HSE06 hybrid DFT predicts that Zr-site B in monoclinic ZrO2 (space group P21/c) (remark: this charge state isn't settled) has a distance from the B atom to its nearest neighbour, O (charge +2) of 1.36 Å and a displacement of the B atom from the lattice site (charge +2) of 1.38 Å.